{"compound": "rhombohedral Fe5Co2Ni", "space_group": "R3m, no. 160", "system": "ε_biax = +2.4% in the (0001) plane", "method": "MEAM (force field)", "average volume per atom [Å³ per atom]": 11.9}
{"compound": "orthorhombic CaPdAg", "space_group": "Imma, no. 74", "method": "hybrid DFT (HSE06)", "remark": "doubtful: it includes the strain energy of another functional's geometry", "heat of formation [eV per atom]": -0.54}